formula	space group	case	lab value	method	result
Zr3Si5C8	No. 81	P on the Si site (P_{Si}) (site 4 of 4), substituted fraction x = 1/10	-	LDA	a-axis length 4.616 Å; c lattice constant 8.994 Å; mean distance between the dopant and its 4 nearest neighbours 1.854 Å; ΔV/V (per-atom volumes) -0.708 %
AgCuZn2 intermetallic	No. 123	-	-	PBE	a-axis length 3.015 Å; c lattice constant 6.427 Å; mass density 8.588 g/cm3; ⟨dNN⟩ 2.621 Å; min. internuclear distance 2.569 Å
TaSiC2	No. 160	Sb on the Si site (Sb_{Si}), substituted fraction x = 1/16	-	PBEsol	a-axis length 3.198 Å; c lattice constant 16.66 Å; mean distance between the dopant and its 4 nearest neighbours 2.162 Å; ΔV/V (per-atom volumes) 1.226 %
ε-gallium selenide	-	biaxially strained by -0.75% in the (0001) plane	unstrained GaSe (ε, P-6m2): a = 3.755 Å	PBE+D3(BJ)	a-axis length 3.751 Å; c lattice constant 15.95 Å
ScCo3B2	P6/mmm	C substituting for B, 8.33% C	-	PBE	a-axis length 4.886 Å; c lattice constant 2.955 Å; mean distance between the dopant and its 6 nearest neighbours 1.970 Å; ΔV/V (per-atom volumes) -0.423 %
Ti4Al2CN	P-3m1	-	-	PBEsol	a-axis length 3.006 Å; c lattice constant 13.55 Å
Li2NbBiO6 (lithium niobium bismuth oxide)	No. 146	-	-	PBE	a-axis length 5.404 Å; c lattice constant 14.59 Å
SnPb4S3Te2	No. 107	-	-	r2SCAN	a-axis length 4.370 Å; c lattice constant 30.97 Å; mass density 7.292 g/cm3; ⟨dNN⟩ 2.947 Å; min. internuclear distance 2.800 Å
ilmenite NaBiO3	R-3	-	a = 5.567, c = 15.989 Å (ilmenite, powder neutron diffraction), density 6.5 g/cm³ (given as relative density)	r2SCAN	a-axis length 5.587 Å; c lattice constant 15.90 Å; mass density 6.490 g/cm3; ⟨dNN⟩ 2.146 Å; min. internuclear distance 2.094 Å
ordered AlTa0.5Nb0.5O4	No. 1	F on the O site (F_{O}) (site 4 of 8), substituted fraction x = 1/24	-	PBE	a-axis length 3.815 Å; cell parameter along the b axis 6.426 Å; c lattice constant 6.539 Å; mean distance between the dopant and its 2 nearest neighbours 2.018 Å; ΔV/V (per-atom volumes) 0.748 %
ordered YSc0.5In0.5N2	No. 10	Zr on the Y site (Zr_{Y}) (site 1 of 2), substituted fraction x = 1/8	-	PBEsol	a-axis length 5.725 Å; cell parameter along the b axis 3.331 Å; c lattice constant 5.789 Å; mean distance between the dopant and its 6 nearest neighbours 2.287 Å; ΔV/V (per-atom volumes) -1.292 %
CaC2-type barium peroxide	-	F on the O site (F_{O}), F doping level: 25%	-	PBEsol	a-axis length 3.738 Å; mean dopant–nearest-neighbour distance 2.135 Å; ΔV/V (per-atom volumes) 3.815 %
KFe2As2 (potassium iron arsenide)	No. 139	Mn on the Fe site (Mn_{Fe}), substituted fraction x = 1/10	-	PBEsol	a-axis length 3.705 Å; c lattice constant 13.84 Å; mean distance between the dopant and its 4 nearest neighbours 2.368 Å; ΔV/V (per-atom volumes) 0.643 %
HfPtSi (hafnium platinum silicide)	No. 62	Co on the Pt site (Co_{Pt}), substituted fraction x = 1/8	-	PBE	a-axis length 6.569 Å; cell parameter along the b axis 3.888 Å; c lattice constant 7.527 Å; mean distance between the dopant and its 4 nearest neighbours 2.397 Å; ΔV/V (per-atom volumes) -1.292 %
CsRbKCrF6	F-43m	-	-	r2SCAN	a-axis length 8.904 Å
GaBP2	P3m1	-	-	PBEsol	a-axis length 3.488 Å; c lattice constant 5.907 Å; mass density 3.801 g/cm3; ⟨dNN⟩ 2.074 Å; min. internuclear distance 1.974 Å
HfPdBi intermetallic	No. 107	-	-	PBE	a-axis length 3.378 Å; c lattice constant 11.72 Å; mass density 12.27 g/cm3; ⟨dNN⟩ 2.920 Å; min. internuclear distance 2.770 Å
VReS4 (vanadium rhenium sulfide)	No. 187	Sb on the S site (Sb_{S}) (next to 3 Re), Sb doping level: 25%	-	PBE+D3(BJ)	a-axis length 3.160 Å; c lattice constant 12.28 Å; mean distance between the dopant and its 3 nearest neighbours 2.791 Å; ΔV/V (per-atom volumes) 9.456 %
Ga2InN2Sb	No. 8	-	-	PBEsol	a-axis length 6.167 Å; cell parameter along the b axis 12.18 Å; c lattice constant 3.174 Å
ordered Sn0.1Si0.4Ge0.5	No. 8	C on the Ge site (C_{Ge}) (site 5 of 5), substituted fraction x = 1/15	-	PBEsol	a-axis length 13.07 Å; cell parameter along the b axis 3.937 Å; c lattice constant 9.678 Å; mean distance between the dopant and its 4 nearest neighbours 2.055 Å; ΔV/V (per-atom volumes) -4.355 %
RuSbAs	No. 31	Mn on the Ru site (Mn_{Ru}), 25% Mn-doped, at a (010) biaxial strain of -1% (ordered structure's axes)	-	PBE	a-axis length 3.092 Å; cell parameter along the b axis 6.512 Å; c lattice constant 5.693 Å; mean distance between the dopant and its 6 nearest neighbours 2.551 Å; ΔV/V (per-atom volumes) -0.251 %
ordered Al0.5Ga1.5O3	No. 146	-	-	PBEsol	a-axis length 4.949 Å; c lattice constant 13.34 Å; mass density 5.846 g/cm3; ⟨dNN⟩ 1.908 Å; mean interatomic distance between gallium and its 6 nearest neighbouring atoms 2.005 Å
Sn2PbSi5	Cm	Bi substituting for Pb, 1 in 4	-	PBE	a-axis length 8.314 Å; cell parameter along the b axis 8.416 Å; c lattice constant 6.025 Å; mean distance between the dopant and its 4 nearest neighbours 2.767 Å; ΔV/V (per-atom volumes) 0.178 %
TiAlAs (titanium aluminum arsenide)	No. 43	-	-	PBE	a-axis length 5.053 Å; cell parameter along the b axis 8.891 Å; c lattice constant 8.542 Å; mass density 5.184 g/cm3; ⟨dNN⟩ 2.648 Å; min. internuclear distance 2.643 Å
NiCu3	Fm-3m	Fe substituting for Ni, 1 in 8	-	PBE	a-axis length 5.724 Å; mean distance between the dopant and its 8 nearest neighbours 2.490 Å; ΔV/V (per-atom volumes) 0.510 %
ordered Ga0.5Al0.5As	No. 156	-	-	PBEsol	a-axis length 4.011 Å; c lattice constant 6.600 Å; mass density 4.452 g/cm3; ⟨dNN⟩ 2.460 Å; min. internuclear distance 2.455 Å
SnSSe	No. 10	I on the Se site (I_{Se}), substituted fraction x = 1/8	-	r2SCAN+D3(BJ)	a-axis length 6.295 Å; cell parameter along the b axis 3.754 Å; c lattice constant 6.533 Å; mean distance between the dopant and its 3 nearest neighbours 3.037 Å; ΔV/V (per-atom volumes) 4.098 %
β-silicon nitride	-	-	a = 7.606 Å (β)	PBEsol	a-axis length 7.629 Å; c lattice constant 2.912 Å
SnSe2O6	No. 205	Al on the Sn site (Al_{Sn}), substituted fraction x = 1/4	-	r2SCAN	a-axis length 8.137 Å; mean distance between the dopant and its 6 nearest neighbours 1.889 Å; ΔV/V (per-atom volumes) -3.409 %
Ta2AsP	Imm2	-	-	PBE	a-axis length 3.377 Å; cell parameter along the b axis 3.418 Å; c lattice constant 11.59 Å
antifluorite rubidium oxide	-	-	a = 6.74 Å (fluorite, X-ray diffraction), density 4 g/cm³ (cubic, 298 K)	PBEsol	a-axis length 6.701 Å; mass density 4.127 g/cm3; ⟨dNN⟩ 2.902 Å; mean interatomic distance between rubidium and its 4 nearest neighbouring atoms 2.902 Å
ordered W0.5Mo0.5Te2	No. 187	Sb on the Te site (Sb_{Te}) (next to 3 W), substituted fraction x = 1/16	-	rev-vdW-DF2	a-axis length 3.546 Å; c lattice constant 13.79 Å; mean distance between the dopant and its 3 nearest neighbours 2.750 Å; ΔV/V (per-atom volumes) -1.529 %